Simulation summary

HSE06 hybrid DFT gives the point defect H(O) in HfZrO4 (space group P21) (ordered alloy, substitution at a 2a site surrounded by 2 zirconium, 1 hafnium and 1 oxygen atoms, on average 2.21 Å away) (remark: this charge state isn't settled) a distance from the H atom to its nearest neighbour, Zr (charge -2) of 1.99 Å, a displacement of the H atom from the lattice site (charge -2) of 0.48 Å, a distance from the H atom to its nearest neighbour, Zr (charge -3) of 1.89 Å and a displacement of the H atom from the lattice site (charge -3) of 0.75 Å.
binary-encounter-Bethe (BEB) theory on Hartree-Fock orbitals with an ωB97M-V threshold predicts that gaseous XeF (name: xenon monofluoride) (remark: not checked against measurements; its ionization threshold is unsure) has a total electron-impact ionization cross section at 12 eV of 0.0104 Å², a total electron-impact ionization cross section at 15 eV of 0.784 Å², a total electron-impact ionization cross section at 20 eV of 2.15 Å², a total electron-impact ionization cross section at 30 eV of 3.98 Å², a total electron-impact ionization cross section at 50 eV of 5.42 Å² and a total electron-impact ionization cross section at 70 eV of 5.69 Å².
r2SCAN + Landauer transport predicts that the Σ3 (111)[1-10] symmetric tilt grain boundary (coherent twin) in fcc Au (remark: this method missed its lab check) has a specific resistance of 0.0324 fΩ m², a mean electron reflection probability of 2.66 % and a Landauer conductance per area of 0.8226 ×10¹⁵ S/m².
r2SCAN+rVV10//rev-vdW-DF2 predicts that the reaction CCCCC* → CCC* + C2* on Al-terminated γ-TiAl(110) (remark: the same calculation in rev-vdW-DF2 missed its lab check; the saddle has no imaginary mode on a rigid slab; the barrier may be too low, as DFT didn't follow the whole path; the slab's lower magnetic state isn't used) has an activation barrier from the adsorbed reactant of 1.36 eV.
LAK on r2SCAN geometries predicts that an O atom (bonded to 2 In, 1 Ga and 1 Zn; 2.61 Å from the defect) at an O vacancy holding one H (charge +1; as H on metal; the missing O was bonded to 1 In, 2 Ga and 1 Zn; nearest metals Ga at 1.9 Å, Zn at 2.1 Å, In at 2.3 Å, Ga at 2.5 Å and Ga at 2.9 Å) in amorphous InGaZnO4 (remark: such values missed their lab check; a learned potential made the glass) has a quadrupole coupling C_Q of ¹⁷O of 5.41 MHz.
r2SCAN+rVV10 predicts that a single Mo adatom on W(110) with Au in a quarter of its top layer (remark: the added element's arrangement is assumed) has a distance to the nearest W atom (at the easiest hop's saddle) of 2.32 Å, a height above the clean surface's outermost atom (at the easiest hop's saddle) of 1.74 Å, a Bader charge (at the easiest hop's saddle) of 0.31 e and a magnitude of its Hirshfeld spin moment (at the easiest hop's saddle) of 2.35 μB.
r2SCAN meta-GGA predicts that an O atom (bonded to 4 In at 2.15 to 2.23 Å) in amorphous In-Ga-Zn oxide (In:Ga:Zn = 10:1:1) (defect-free, quenched sample 1) (remark: such values missed their lab check; a learned potential made the glass; the sign means little, as η is near 1) has a quadrupole coupling C_Q of ¹⁷O of -1.80 MHz and a field-gradient asymmetry η of 0.93.
transition-state theory on optB88-vdW//r2SCAN+rVV10 predicts that the reaction Si(nPr)(OMe)3 → Si(nPr)(OMe)2* + OMe* (Si(nPr)(OMe)3 = trimethoxy(propyl)silane) on bare Mo(110) (1.12 nm² cell, gas at 10 Pa) (remark: r2SCAN+rVV10 missed its lab check on sticking probabilities; a lower path may exist) has a log10 of the reverse rate constant in s⁻¹ (250 °C) of 4.7 and a log10 of the reaction probability per collision (250 °C) of 0.0.